[transition-state theory with Eckart tunneling on PBE0-D3(BJ)//ωB97X-D3(BJ)] the gas-phase protolysis Mo(CH3O)F5 + CH3OH → Mo(CH3O)2F4 + HF (remark: the same calculation in ωB97M-V missed its lab check on rates): log10 of the rate constant in cm³ molecule⁻¹ s⁻¹ (100 °C, high-pressure limit) = -21.6, log10 of the rate constant in cm³ molecule⁻¹ s⁻¹ (200 °C, high-pressure limit) = -20.3, log10 of the rate constant in cm³ molecule⁻¹ s⁻¹ (300 °C, high-pressure limit) = -19.4, log10 of the rate constant in cm³ molecule⁻¹ s⁻¹ (400 °C, high-pressure limit) = -18.8
[transition-state theory with Eckart tunneling on PW6B95-D3(BJ)//ωB97X-D3(BJ)] reaction of Pt(CH₃)₂(CO)₂ with CH₃CH₂OH to form Pt(CH₃CH₂O)(CH₃)(CO)₂ and CH₄ in the gas phase (remark: the same calculation in ωB97M-V missed its lab check on rates): log10 of the rate constant in cm³ molecule⁻¹ s⁻¹ (100 °C, high-pressure limit) = -37.5, log10 of the rate constant in cm³ molecule⁻¹ s⁻¹ (200 °C, high-pressure limit) = -33.0, log10 of the rate constant in cm³ molecule⁻¹ s⁻¹ (300 °C, high-pressure limit) = -29.9, log10 of the rate constant in cm³ molecule⁻¹ s⁻¹ (400 °C, high-pressure limit) = -27.7
[transition-state theory with Eckart tunneling on r²SCAN-D4//ωB97X-D3(BJ)] protolysis reaction VCl₄(g) + (CH₃)₂NNH₂(g) → V(CH₃N(CH₃)NH)Cl₃(g) + HCl(g) (remark: the same calculation in ωB97M-V missed its lab check on rates; overstated, as the saddle lies below the reactants): log10 of the rate constant in cm³ molecule⁻¹ s⁻¹ (100 °C, high-pressure limit) = -11.6, log10 of the rate constant in cm³ molecule⁻¹ s⁻¹ (200 °C, high-pressure limit) = -12.3, log10 of the rate constant in cm³ molecule⁻¹ s⁻¹ (300 °C, high-pressure limit) = -12.7, log10 of the rate constant in cm³ molecule⁻¹ s⁻¹ (400 °C, high-pressure limit) = -13.0
[transition-state theory with Eckart tunneling on CCSD(T)//ωB97X-D3(BJ)] vapor-phase protolysis WOF₄ + CH₃CH(CH₃)OH -> WO(CH₃CH(CH₃)O)F₃ + HF (remark: the same calculation in ωB97M-V missed its lab check on rates; overstated, as the saddle lies below the reactants; its basis overbinds saddles with such heavy atoms, so the barrier is probably too low): log10 of the rate constant in cm³ molecule⁻¹ s⁻¹ (100 °C, high-pressure limit) = -13.6, log10 of the rate constant in cm³ molecule⁻¹ s⁻¹ (200 °C, high-pressure limit) = -13.9, log10 of the rate constant in cm³ molecule⁻¹ s⁻¹ (300 °C, high-pressure limit) = -14.1, log10 of the rate constant in cm³ molecule⁻¹ s⁻¹ (400 °C, high-pressure limit) = -14.2
[transition-state theory with Eckart tunneling on r²SCAN-D4//ωB97X-D3(BJ)] Cu(dmap)2 + H → Cu(CH₃N(CH₃)CH₂C(CH₃)O)(dmap) + H₂ (abstraction, gas phase), dmap: 1-dimethylamino-2-propoxide (remark: not checked against measurements; spin-contaminated): log10 of the rate constant in cm³ molecule⁻¹ s⁻¹ (100 °C, high-pressure limit) = -8.7, log10 of the rate constant in cm³ molecule⁻¹ s⁻¹ (200 °C, high-pressure limit) = -8.8, log10 of the rate constant in cm³ molecule⁻¹ s⁻¹ (300 °C, high-pressure limit) = -9.0, log10 of the rate constant in cm³ molecule⁻¹ s⁻¹ (400 °C, high-pressure limit) = -9.2
[transition-state theory with Eckart tunneling on PW6B95-D3(BJ)//ωB97X-D3(BJ)] gas-phase ligand-exchange reaction TaH₂Cl₃ + SiH₄ → TaH₃Cl₂ + SiH₃Cl (remark: not checked against measurements): log10 of the rate constant in cm³ molecule⁻¹ s⁻¹ (100 °C, high-pressure limit) = -24.2, log10 of the rate constant in cm³ molecule⁻¹ s⁻¹ (200 °C, high-pressure limit) = -21.9, log10 of the rate constant in cm³ molecule⁻¹ s⁻¹ (300 °C, high-pressure limit) = -20.4, log10 of the rate constant in cm³ molecule⁻¹ s⁻¹ (400 °C, high-pressure limit) = -19.3
[transition-state theory with Eckart tunneling on ωB97M-V//ωB97X-D3(BJ)] gas-phase abstraction MoH2(EtCp)2 + H → MoH2(cyclo[C(CHCH3)CHCHCHCH])(EtCp) + H2 (remark: not checked against measurements): log10 of the rate constant in cm³ molecule⁻¹ s⁻¹ (100 °C, high-pressure limit) = -14.4, log10 of the rate constant in cm³ molecule⁻¹ s⁻¹ (200 °C, high-pressure limit) = -13.7, log10 of the rate constant in cm³ molecule⁻¹ s⁻¹ (300 °C, high-pressure limit) = -13.2, log10 of the rate constant in cm³ molecule⁻¹ s⁻¹ (400 °C, high-pressure limit) = -12.8
[transition-state theory with Eckart tunneling on PBE0-D3(BJ)//ωB97X-D3(BJ)] the gas-phase oxidative addition IrH(CO)3 + CH3OH → IrH2(CH3O)(CO)3 (remark: the same calculation in ωB97M-V missed its lab check on rates; may be far slower at low pressure): log10 of the rate constant in cm³ molecule⁻¹ s⁻¹ (100 °C, high-pressure limit) = -31.9, log10 of the rate constant in cm³ molecule⁻¹ s⁻¹ (200 °C, high-pressure limit) = -28.4, log10 of the rate constant in cm³ molecule⁻¹ s⁻¹ (300 °C, high-pressure limit) = -26.0, log10 of the rate constant in cm³ molecule⁻¹ s⁻¹ (400 °C, high-pressure limit) = -24.3
[transition-state theory with Eckart tunneling on PBE0-D3(BJ)//ωB97X-D3(BJ)] the gas-phase protolysis Rh(EtCp)(CO)2 + HCOOH → Rh(HCOO)(CO)2 + EtCpH, EtCpH: 1-ethylcyclopentadiene (remark: the same calculation in ωB97M-V missed its lab check on rates; part of the path wasn't followed, so the barrier may be higher): log10 of the rate constant in cm³ molecule⁻¹ s⁻¹ (100 °C, high-pressure limit) = -26.7, log10 of the rate constant in cm³ molecule⁻¹ s⁻¹ (200 °C, high-pressure limit) = -24.3, log10 of the rate constant in cm³ molecule⁻¹ s⁻¹ (300 °C, high-pressure limit) = -22.7, log10 of the rate constant in cm³ molecule⁻¹ s⁻¹ (400 °C, high-pressure limit) = -21.5
[transition-state theory with Eckart tunneling on PW6B95-D3(BJ)//ωB97X-D3(BJ)] reaction of TiF₄ with HBr to form TiBrF₃ and HF in the gas phase (remark: the same calculation in ωB97M-V missed its lab check on rates): log10 of the rate constant in cm³ molecule⁻¹ s⁻¹ (100 °C, high-pressure limit) = -20.4, log10 of the rate constant in cm³ molecule⁻¹ s⁻¹ (200 °C, high-pressure limit) = -18.8, log10 of the rate constant in cm³ molecule⁻¹ s⁻¹ (300 °C, high-pressure limit) = -17.7, log10 of the rate constant in cm³ molecule⁻¹ s⁻¹ (400 °C, high-pressure limit) = -16.9
[transition-state theory with Eckart tunneling on r²SCAN-D4//ωB97X-D3(BJ)] protolysis reaction ZrCl₄(g) + HN(CH₃)₂(g) → Zr(N(CH₃)₂)Cl₃(g) + HCl(g) (remark: the same calculation in ωB97M-V missed its lab check on rates): log10 of the rate constant in cm³ molecule⁻¹ s⁻¹ (100 °C, high-pressure limit) = -21.2, log10 of the rate constant in cm³ molecule⁻¹ s⁻¹ (200 °C, high-pressure limit) = -19.6, log10 of the rate constant in cm³ molecule⁻¹ s⁻¹ (300 °C, high-pressure limit) = -18.5, log10 of the rate constant in cm³ molecule⁻¹ s⁻¹ (400 °C, high-pressure limit) = -17.7
[transition-state theory with Eckart tunneling on PBE0-D3(BJ)//ωB97X-D3(BJ)] the gas-phase ligand exchange TiI4 + In(CH3)3 → Ti(CH3)I3 + In(CH3)2I (remark: not checked against measurements; part of the path wasn't followed, so the barrier may be higher): log10 of the rate constant in cm³ molecule⁻¹ s⁻¹ (100 °C, high-pressure limit) = -16.7, log10 of the rate constant in cm³ molecule⁻¹ s⁻¹ (200 °C, high-pressure limit) = -16.4, log10 of the rate constant in cm³ molecule⁻¹ s⁻¹ (300 °C, high-pressure limit) = -16.2, log10 of the rate constant in cm³ molecule⁻¹ s⁻¹ (400 °C, high-pressure limit) = -16.0
[transition-state theory with Eckart tunneling on ωB97M-V//ωB97X-D3(BJ)] gas-phase reaction Ru(acac)2(CO) + cyclo[NHSiH2NHSiH2] → RuH(cyclo[NSiH2NHSiH2])(acac)2(CO), second reactant: a molecular model of a silazane ring of two Si; surface modeled: silicon nitride; acac: acetylacetonate (remark: not checked against measurements; the pair has a much lower bound form, so the molecule may stay on the site instead; a structure keeps a stray imaginary mode): log10 of the rate constant in cm³ molecule⁻¹ s⁻¹ (100 °C, high-pressure limit) = -42.0, log10 of the rate constant in cm³ molecule⁻¹ s⁻¹ (200 °C, high-pressure limit) = -36.4, log10 of the rate constant in cm³ molecule⁻¹ s⁻¹ (300 °C, high-pressure limit) = -32.7, log10 of the rate constant in cm³ molecule⁻¹ s⁻¹ (400 °C, high-pressure limit) = -30.1
[transition-state theory with Eckart tunneling on PW6B95-D3(BJ)//ωB97X-D3(BJ)] the gas-phase protolysis W(NH2)3Cl2 + NH3 → W(NH2)4Cl + HCl (remark: the same calculation in ωB97M-V missed its lab check on rates; strong spin-orbit coupling is left out): log10 of the rate constant in cm³ molecule⁻¹ s⁻¹ (100 °C, high-pressure limit) = -18.6, log10 of the rate constant in cm³ molecule⁻¹ s⁻¹ (200 °C, high-pressure limit) = -17.5, log10 of the rate constant in cm³ molecule⁻¹ s⁻¹ (300 °C, high-pressure limit) = -16.7, log10 of the rate constant in cm³ molecule⁻¹ s⁻¹ (400 °C, high-pressure limit) = -16.2
[transition-state theory with Eckart tunneling on ωB97M-V//ωB97X-D3(BJ)] reaction of BH(CH₃)₂ with H₂ to form BH₂CH₃ and CH₄ in the gas phase (remark: this method missed its lab check on rates): log10 of the rate constant in cm³ molecule⁻¹ s⁻¹ (100 °C, high-pressure limit) = -26.7, log10 of the rate constant in cm³ molecule⁻¹ s⁻¹ (200 °C, high-pressure limit) = -23.7, log10 of the rate constant in cm³ molecule⁻¹ s⁻¹ (300 °C, high-pressure limit) = -21.8, log10 of the rate constant in cm³ molecule⁻¹ s⁻¹ (400 °C, high-pressure limit) = -20.4
[transition-state theory with Eckart tunneling on PW6B95-D3(BJ)//ωB97X-D3(BJ)] reaction of In(CH₃)I₂ with HI to form InI₃ and CH₄ in the gas phase (remark: the same calculation in ωB97M-V missed its lab check on rates): log10 of the rate constant in cm³ molecule⁻¹ s⁻¹ (100 °C, high-pressure limit) = -20.4, log10 of the rate constant in cm³ molecule⁻¹ s⁻¹ (200 °C, high-pressure limit) = -19.1, log10 of the rate constant in cm³ molecule⁻¹ s⁻¹ (300 °C, high-pressure limit) = -18.1, log10 of the rate constant in cm³ molecule⁻¹ s⁻¹ (400 °C, high-pressure limit) = -17.4
[transition-state theory with Eckart tunneling on r²SCAN-D4//ωB97X-D3(BJ)] the gas-phase abstraction AlF3 + GeH3 → AlF2 + GeH3F (remark: in ωB97M-V at 300 °C it's limited by the products' separation, so only an upper bound): log10 of the rate constant in cm³ molecule⁻¹ s⁻¹ (100 °C, high-pressure limit) = -24.5, log10 of the rate constant in cm³ molecule⁻¹ s⁻¹ (200 °C, high-pressure limit) = -21.2, log10 of the rate constant in cm³ molecule⁻¹ s⁻¹ (300 °C, high-pressure limit) = -19.0, log10 of the rate constant in cm³ molecule⁻¹ s⁻¹ (400 °C, high-pressure limit) = -17.5
[transition-state theory with Eckart tunneling on ωB97M-V//ωB97X-D3(BJ)] gas-phase ligand exchange Ir(Me-amd)(CO)2 + SiH2Cl2 → IrCl(CO)2 + SiH2ClN(C(CH3)(NCH3))(CH3), Me-amd: N,N'-dimethylacetamidinate (remark: not checked against measurements): log10 of the rate constant in cm³ molecule⁻¹ s⁻¹ (100 °C, high-pressure limit) = -22.1, log10 of the rate constant in cm³ molecule⁻¹ s⁻¹ (200 °C, high-pressure limit) = -20.9, log10 of the rate constant in cm³ molecule⁻¹ s⁻¹ (300 °C, high-pressure limit) = -20.1, log10 of the rate constant in cm³ molecule⁻¹ s⁻¹ (400 °C, high-pressure limit) = -19.5
[transition-state theory with Eckart tunneling on ωB97M-V//ωB97X-D3(BJ)] the gas-phase protolysis TiCl4 + CH3CH2OH → Ti(CH3CH2O)Cl3 + HCl (remark: this method missed its lab check on rates): log10 of the rate constant in cm³ molecule⁻¹ s⁻¹ (100 °C, high-pressure limit) = -16.5, log10 of the rate constant in cm³ molecule⁻¹ s⁻¹ (200 °C, high-pressure limit) = -16.0, log10 of the rate constant in cm³ molecule⁻¹ s⁻¹ (300 °C, high-pressure limit) = -15.7, log10 of the rate constant in cm³ molecule⁻¹ s⁻¹ (400 °C, high-pressure limit) = -15.5
[transition-state theory with Eckart tunneling on PBE0-D3(BJ)//ωB97X-D3(BJ)] gas-phase ligand-exchange reaction WH₂(O)F₂ + BH₃ → WH₃(O)F + BH₂F (remark: not checked against measurements; in ωB97M-V at 300 °C it's limited by collisions, so only an upper bound; overstated, as the saddle lies below the reactants): log10 of the rate constant in cm³ molecule⁻¹ s⁻¹ (100 °C, high-pressure limit) = -9.2, log10 of the rate constant in cm³ molecule⁻¹ s⁻¹ (200 °C, high-pressure limit) = -9.2, log10 of the rate constant in cm³ molecule⁻¹ s⁻¹ (300 °C, high-pressure limit) = -9.1, log10 of the rate constant in cm³ molecule⁻¹ s⁻¹ (400 °C, high-pressure limit) = -9.1
[transition-state theory with Eckart tunneling on ωB97M-V//ωB97X-D3(BJ)] reaction of SiHCl₃ with CH₃C(O)OH to form SiCl₃OC(CH₃)(O) and H₂ in the gas phase (remark: this method missed its lab check on rates): log10 of the rate constant in cm³ molecule⁻¹ s⁻¹ (100 °C, high-pressure limit) = -26.5, log10 of the rate constant in cm³ molecule⁻¹ s⁻¹ (200 °C, high-pressure limit) = -24.1, log10 of the rate constant in cm³ molecule⁻¹ s⁻¹ (300 °C, high-pressure limit) = -22.6, log10 of the rate constant in cm³ molecule⁻¹ s⁻¹ (400 °C, high-pressure limit) = -21.4
[transition-state theory with Eckart tunneling on PBE0-D3(BJ)//ωB97X-D3(BJ)] the gas-phase ligand exchange Cu(P(CH3)3)(acac) + BH3 → CuH(P(CH3)3) + BH2OC(CH3)(CHC(CH3)(O)), acac: acetylacetonate (remark: not checked against measurements): log10 of the rate constant in cm³ molecule⁻¹ s⁻¹ (100 °C, high-pressure limit) = -16.5, log10 of the rate constant in cm³ molecule⁻¹ s⁻¹ (200 °C, high-pressure limit) = -16.0, log10 of the rate constant in cm³ molecule⁻¹ s⁻¹ (300 °C, high-pressure limit) = -15.6, log10 of the rate constant in cm³ molecule⁻¹ s⁻¹ (400 °C, high-pressure limit) = -15.3
[transition-state theory with Eckart tunneling on ωB97M-V//ωB97X-D3(BJ)] gas-phase abstraction Sb(N(CH₃)₂)3 + H → Sb(CH₃NCH₂)(N(CH₃)₂)2 + H₂: log10 of the rate constant in cm³ molecule⁻¹ s⁻¹ (100 °C, high-pressure limit) = -12.0, log10 of the rate constant in cm³ molecule⁻¹ s⁻¹ (200 °C, high-pressure limit) = -11.7, log10 of the rate constant in cm³ molecule⁻¹ s⁻¹ (300 °C, high-pressure limit) = -11.5, log10 of the rate constant in cm³ molecule⁻¹ s⁻¹ (400 °C, high-pressure limit) = -11.3
[transition-state theory with Eckart tunneling on PW6B95-D3(BJ)//ωB97X-D3(BJ)] reaction of In(CH₃)₂I with HI to form In(CH₃)I₂ and CH₄ in the gas phase (remark: the same calculation in ωB97M-V missed its lab check on rates): log10 of the rate constant in cm³ molecule⁻¹ s⁻¹ (100 °C, high-pressure limit) = -17.7, log10 of the rate constant in cm³ molecule⁻¹ s⁻¹ (200 °C, high-pressure limit) = -16.8, log10 of the rate constant in cm³ molecule⁻¹ s⁻¹ (300 °C, high-pressure limit) = -16.2, log10 of the rate constant in cm³ molecule⁻¹ s⁻¹ (400 °C, high-pressure limit) = -15.7